Simulation summary

amorphous InGaZnO₄ quenched at 3 K/ps, In atom (bonded to 6 O; 2.61 Å from the defect) at interstitial H (charge +1; as a hydroxyl; nearest metals Zn at 2.4 Å, Zn at 2.5 Å, In at 2.6 Å, Ga at 2.9 Å and In at 3.0 Å) by DFT (r2SCAN) (remark: not checked against measurements; a learned potential made the glass; includes a lasting rearrangement of the glass; without the cell's charged background, about 0.2 eV higher per unit of positive charge; with the core hole its sign may differ) -> In 1s XPS binding energy shift (initial-state approximation) referenced to the mean of all In sites in the defect-free film -0.17 eV, defect-induced initial-state shift in the In 1s binding energy of the same atom -0.14 eV
densified amorphous SiO₂ network, one CH4 molecule, at the bottleneck of one simulation cell, within a ring of 9 Si and 9 O, centered 2.17 Å from the nearest atom of the unperturbed glass, shortest contact H···O 2.05 Å by r²SCAN+rVV10 (remark: the glass is a bond-switching model) -> hop distance over the barrier 5.6 Å, maximum host-atom displacement between the endpoints of the migration step 0.8 Å, Em of that single hop from its higher-energy site (coarser settings) 0.71 eV, energy barrier for that single jump from its lower-energy side at coarser settings 2.06 eV